Calculated properties

We ran r2SCAN-D4//ωB97X-D3(BJ) on the gas-phase dissociative electron attachment e⁻ + Sn(dmamp)2 → Sn(dmamp) + dmamp⁻ (dmamp: 1-dimethylamino-2-methyl-2-propoxo) (remark: not checked against measurements) and found that its thermochemical threshold Eth(0 K) is 1.97 eV.
We ran r2SCAN-D4//ωB97X-D3(BJ) on the gas-phase dissociative ionization e⁻ + In(OEt) → In⁺ + OEt + 2 e⁻ (remark: not checked against measurements; a structure keeps a stray imaginary mode) and found that its thermochemical threshold Eth(0 K) is 9.17 eV.
We ran r2SCAN-D4//ωB97X-D3(BJ) on the gas-phase ion-pair dissociation e⁻ + CdH₂ → CdH⁺ + H⁻ + e⁻ (remark: not checked against measurements) and found that its thermochemical threshold Eth(0 K) is 10.01 eV.
When the gas-phase dissociative electron attachment e⁻ + ZnCl(dmae) → Zn(dmae)⁻ (rearranged) + Cl (dmae: 2-dimethylaminoethoxo) is calculated with B2GP-PLYP-D3(BJ)//ωB97X-D3(BJ) (remark: not checked against measurements), the thermochemical threshold Eth(0 K) is 3.49 eV.
When the gas-phase dissociative ionization e⁻ + BCl(OiPr) → BCl + OiPr⁺ (rearranged) + 2 e⁻ is calculated with B2GP-PLYP-D3(BJ)//ωB97X-D3(BJ) (remark: not checked against measurements), the thermochemical threshold Eth(0 K) is 9.95 eV.
We ran B2GP-PLYP-D3(BJ)//ωB97X-D3(BJ) on the gas-phase dissociative electron attachment e⁻ + Cu(OtBu) → Cu + OtBu⁻ (remark: not checked against measurements) and found that its thermochemical threshold Eth(0 K) is 0.88 eV.
When the gas-phase dissociative ionization e⁻ + acnac → CH3CCHC(O)CH3 + NMe⁺ (rearranged) + 2 e⁻ (parent molecule: the neutral radical of the 4-methylamino-3-penten-2-onato ligand) is calculated with PBE0-D3(BJ)//ωB97X-D3(BJ) (remark: not checked against measurements), the thermochemical threshold Eth(0 K) is 11.66 eV.
We ran PBE0-D3(BJ)//ωB97X-D3(BJ) on the gas-phase dissociative ionization e⁻ + SiHEt → SiEt⁺ + H + 2 e⁻ (remark: not checked against measurements) and found that its thermochemical threshold Eth(0 K) is 9.90 eV.
When the gas-phase ion-pair dissociation e⁻ + CHF₂CHF → C₂HF₃⁺ + H⁻ + e⁻ (parent molecule: 1,2,2-trifluoroethyl radical) is calculated with r2SCAN-D4//ωB97X-D3(BJ) (remark: not checked against measurements), the thermochemical threshold Eth(0 K) is 10.93 eV.
When the gas-phase dissociative electron attachment e⁻ + RuOCl → RuO⁻ + Cl is calculated with B2GP-PLYP-D3(BJ)//ωB97X-D3(BJ) (remark: not checked against measurements; a ground state's spin is unsure; spin-contaminated), the thermochemical threshold Eth(0 K) is 2.41 eV.
We ran r2SCAN-D4//ωB97X-D3(BJ) on the gas-phase dissociative electron attachment e⁻ + Co(allyl)(CO) → Co(CO)⁻ + allyl (remark: not checked against measurements) and found that its thermochemical threshold Eth(0 K) is 1.69 eV.
We ran B2GP-PLYP-D3(BJ)//ωB97X-D3(BJ) on ion-pair production in the gas phase (e + Ru(CO)₂(NH₃) → CO⁺ + Ru(CO)(NH₃)⁻ + e) (remark: not checked against measurements; spin-contaminated; an electronic state is unsure) and found that its thermochemical threshold Eth(0 K) is 15.75 eV.
We ran B2GP-PLYP-D3(BJ)//ωB97X-D3(BJ) on the gas-phase ion-pair dissociation e⁻ + AsOF₂ → AsOF⁺ + F⁻ + e⁻ (remark: not checked against measurements) and found that its thermochemical threshold Eth(0 K) is 10.27 eV.
We ran r2SCAN-D4//ωB97X-D3(BJ) on the gas-phase electron-impact dissociative ionization e + FeCl₂ → FeCl⁺ + Cl + 2e (remark: not checked against measurements) and found that its thermochemical threshold Eth(0 K) is 12.71 eV.
When dissociative electron capture by Ir(OAc) in the gas phase to form Ir⁻ and OAc is calculated with PBE0-D3(BJ)//ωB97X-D3(BJ) (remark: not checked against measurements; a ground state's spin is unsure), the thermochemical threshold Eth(0 K) is 1.51 eV.
We ran ωB97M-V//ωB97X-D3(BJ) on gas-phase Fe(CO)₃(PH₃)⁺ production via e⁻ + Fe(CO)₄(PH₃) → Fe(CO)₃(PH₃)⁺ + CO + 2e⁻ (remark: not checked against measurements; far from the other functionals; the double hybrid and the other functionals disagree; a ground state's spin is unsure) and found that its thermochemical threshold Eth(0 K) is 7.78 eV.